First-principles data

Task: estimate the PET-MAD-S 1.6+D3(BJ) (machine-learned potential) result for Be2Br3I [Cm] (on the lattice of Be2Cl3I) (remark: without LO-TO splitting).
Answer: ω_max(Γ) 590 cm-1